Simulation summary

According to DFT (PBEsol), PbZrHf (space group No. 129) has a formation energy per atom of -0.19 eV per atom.
At the SG4 level, AlIn3P3As (space group Pm) shows an average volume per atom of 24.5 Å³/atom.
At the DFT (PBEsol) level, ZnMg3S3Se (space group R3m) (+1.5% biaxial strain in the (11-20) plane) shows a minimum optical phonon frequency ω_min at the Γ point (imaginary modes negative) of 40.15 cm⁻¹, an average ε∞ of 4.793 and a long-wavelength refractive index n∞ averaged over polarisation directions of 2.189.
At the rMS-RPBEl level, AgSn2 (space group R-3m) (remark: doubtful) shows a ⟨vF⟩ of 10.25 10⁵ m/s.
According to DFT-LDA, Ga2KF7 (space group No. 65) (remark: doubtful: it includes the strain energy of another functional's geometry) has a formation energy per atom of -2.87 eV per atom.
At the HISS level, AlGa4As3N2 (space group No. 5) shows a computed band gap of 1.84 eV.
According to rVV10, NiPTe (space group No. 156) has a mean density of states in a window of roughly ±0.2 eV centred on EF of 0.458 states/eV per atom and a ⟨vF⟩ of 6.559 10⁵ m/s.
At the TPSS level, ZrNi2As2 (space group I4/mmm) (remark: doubtful: it includes the strain energy of another functional's geometry) shows a formation energy per atom of -0.55 eV per atom.
At the r²SCAN-L level, ZnCs2Cl2Br2 (space group No. 139) shows a formation energy per atom of -1.75 eV per atom.
According to rVV10, ReZrS4 (space group No. 8) has a computed band gap of 0.00 eV.
At the HSE06 hybrid DFT level, Mn6N (space group P-31m) (-1.6% biaxial strain in the (0001) plane) (remark: without LO-TO splitting) shows a maximum zone-center phonon frequency (no LO-TO splitting) of 675 cm⁻¹.
According to r2SCAN meta-GGA, Al2PtIr (space group No. 67) has a formation energy per atom of -0.91 eV per atom.
According to WC, SnNa2TeO6 (space group No. 148) has a computed Eg (direct) of 1.389 eV.
According to HSE06+D3(BJ), LiSe5S3 (space group No. 1) (remark: doubtful: it includes the strain energy of another functional's geometry) has a mixing enthalpy with respect to C2/m LiSe8 and C2/m LiS8 of 21.89 meV/atom.
At the r2SCAN meta-GGA level, Nb3Ta2Ti (space group No. 123) (uniaxial [110] strain of -1.5%) (remark: without LO-TO splitting) shows a maximum zone-center phonon frequency (no LO-TO splitting) of 211 cm⁻¹.
According to PET-MAD-S 1.6+D3(BJ) (machine-learned potential), Sb4S3SeTe2 (space group No. 160) (shear strain of +5.4% between the [11-20] and [1-100] directions) has a minimum optical phonon frequency ω_min at the Γ point (imaginary modes negative) of 14.82 cm⁻¹.
At the GAM level, YLuO3 (space group No. 10) shows a bulk modulus K of 137 GPa.
At the HSE06 hybrid DFT level, InCu2Sn3 (space group No. 187) (keeping the Ag3Cu2In lattice) shows a computed band gap of 0.00 eV.
At the HSE06+D3 level, B2Cl3I3 (space group No. 174) (under 0.5 GPa pressure) shows a volume change of -10.88 %.
According to rev-vdW-DF2, Pb2SrTe3 (space group No. 164) has a minimum optical phonon frequency ω_min at the Γ point (imaginary modes negative) of 42.10 cm⁻¹.
At the rVV10 level, orthorhombic Sb2Se3 (uniaxial [001] strain of -1%) shows an E_strain of 0.316 meV/atom and a uniaxial stress (+ tensile, − compressive) of -0.357 GPa.
At the r²SCAN+D3(BJ) level, Ti2S4Br3Cl (space group No. 1) shows an average volume per atom of 23.4 Å³/atom.
At the r2SCAN meta-GGA level, PuCl3 (space group No. 176) ((0001) plane strained biaxially by +3%) shows a magnetic moment of 1.25 μB per atom.
According to r²SCAN+SOC, In3S2 (space group No. 166) has a formation energy per atom of -0.51 eV per atom.